{"compound": "Al2PbS4", "space_group": "#66", "method": "r2SCAN+rVV10", "bulk modulus [GPa]": 46}
{"compound": "ditantalum carbide (Ta2C)", "space_group": "#60", "method": "r²SCAN", "bulk modulus [GPa]": 282}
{"compound": "Au2CaO4", "space_group": "#88", "method": "r2SCAN+U", "bulk modulus [GPa]": 114}
{"compound": "Rh2Ni", "space_group": "#71", "method": "r²SCAN", "bulk modulus [GPa]": 236}
{"compound": "LaSeI", "space_group": "R-3m", "method": "r²SCAN", "bulk modulus [GPa]": 14}
{"compound": "CaLa2CoO6", "space_group": "P21/c", "method": "r2SCAN+U", "bulk modulus [GPa]": 146}
{"compound": "Cu2GeTeSe2", "space_group": "#44", "method": "r²SCAN", "bulk modulus [GPa]": 63}
{"compound": "Sc8As4S3", "space_group": "#12", "method": "r²SCAN", "bulk modulus [GPa]": 88}